{"compound": "Ta4Nb5", "space_group": "P-3m1, No. 164", "system": "hafnium-on-tantalum substitution (next to 8 Nb), substituted fraction x = 1/16", "method": "r2SCAN+rVV10", "density of states within about 0.4 eV of the Fermi level [states/eV per atom]": 1.337}
{"compound": "MnAu4Al2", "space_group": "I4/mmm, No. 139", "method": "HSE06 hybrid DFT", "density of states within about 0.4 eV of the Fermi level [states/eV per atom]": 0.261, "largest spin moment on one atom [μB]": 4.208}
{"compound": "Ti2Pt6Cu3Ag", "space_group": "Cm", "method": "rev-vdW-DF2", "density of states within about 0.4 eV of the Fermi level [states/eV per atom]": 0.431}
{"compound": "Ta2NbRu4Co5", "space_group": "Pm, No. 6", "system": "neutral cobalt vacancy defect (next to 4 Co, 2 Nb, 4 Ru and 2 Ta), 24-site supercell", "method": "MVS", "density of states within about 0.4 eV of the Fermi level [states/eV per atom]": 1.145}
{"compound": "Sn6Se3S2", "space_group": "C2/m, No. 12", "method": "r2SCAN-L", "density of states within about 0.4 eV of the Fermi level [states/eV per atom]": 0.320}
{"compound": "Zn3In2Ge3N8", "space_group": "Cmm2", "system": "neutral N vacancy (next to 3 Ge and 1 In), 32-atom cell", "method": "HSE06 hybrid DFT", "density of states within about 0.4 eV of the Fermi level [states/eV per atom]": 0.079}
{"compound": "Sr4SbTe3", "space_group": "Pm-3m", "system": "Pb substituting for Sb, 1 in 4", "method": "DFT (PBEsol)", "density of states within about 0.4 eV of the Fermi level [states/eV per atom]": 0.444}
{"compound": "La2Ir4AlSn3", "space_group": "P-4m2, No. 115", "system": "neutral aluminum on the tin site (4-fold site), 30-site supercell", "method": "HSE12", "density of states within about 0.4 eV of the Fermi level [states/eV per atom]": 0.407}
{"compound": "TiV3C2P2", "space_group": "P3m1, No. 156", "method": "r2SCAN+D3(BJ)", "density of states within about 0.4 eV of the Fermi level [states/eV per atom]": 0.369}
{"compound": "HfZrNb2S8", "space_group": "C2/m", "system": "Br substituting for S (site 1 of 4), 1 in 16", "method": "DFT-LDA", "density of states within about 0.4 eV of the Fermi level [states/eV per atom]": 0.314}
{"compound": "MoRu5", "space_group": "P-6m2, No. 187", "system": "tungsten-on-molybdenum substitution, 25% W-doped", "method": "HSE06 hybrid DFT", "density of states within about 0.4 eV of the Fermi level [states/eV per atom]": 0.703}
{"compound": "Ta5Nb3C2N2", "space_group": "P3m1, No. 156", "system": "neutral niobium vacancy defect (site 2 of 3), 48-site supercell", "method": "r2SCAN+SOC", "density of states within about 0.4 eV of the Fermi level [states/eV per atom]": 0.381}
{"compound": "Ca2Pd3Ag", "space_group": "P63/mmc, No. 194", "system": "neutral palladium vacancy defect, 36-site supercell", "method": "r2SCAN meta-GGA", "density of states within about 0.4 eV of the Fermi level [states/eV per atom]": 0.384}
{"compound": "Nb6WPt", "space_group": "I4/mmm, No. 139", "system": "neutral niobium on the platinum site, 32-site supercell", "method": "r2SCAN meta-GGA", "density of states within about 0.4 eV of the Fermi level [states/eV per atom]": 0.789}
{"compound": "tantalum disilicide", "space_group": "P3212, No. 153", "system": "molybdenum-on-tantalum substitution, substituted fraction x = 1/9", "method": "SCAN+rVV10", "density of states within about 0.4 eV of the Fermi level [states/eV per atom]": 0.284}
{"compound": "NbMoS2Se2", "space_group": "P3m1, No. 156", "method": "r2SCAN+rVV10", "density of states within about 0.4 eV of the Fermi level [states/eV per atom]": 0.383}